Calculated properties

formula & space group & system & functional & remark & result \\
\hline
baddeleyite (ZrO$_{2}$) & - & F$_{\mathrm{O}}$, charge 0, spin 1/2, on the O site with 3 Zr at a mean 2.09 Å, about C1 symmetry, nucleus: Zr with 7 O at 2.08 to 2.27 Å, 3.25 Å from the atom with the most spin & DD-PBE0 on HSE06 geometries & not checked against measurements & quadrupole coupling eQVzz/h of ⁹¹Zr -15.4 MHz \\
HfZrO$_{4}$ & Pc & V$_{\mathrm{Zr}}$, polar orthorhombic phase, Hf and Zr in alternate (001) planes, charge -3, spin 1/2, about C1 symmetry, nucleus: Zr with 7 O at 2.01 to 2.28 Å, 2.13 Å from the atom with the most spin & DFT-HSE06 & this charge is never the stable one & quadrupole coupling eQVzz/h of ⁹¹Zr 28.8 MHz; field-gradient asymmetry η 0.52; net spin on the atom (in its Voronoi cell) -0.013 electrons; net s spin on the atom (in its PAW sphere) -0.003 electrons; net d spin on the atom (in its PAW sphere) -0.010 electrons \\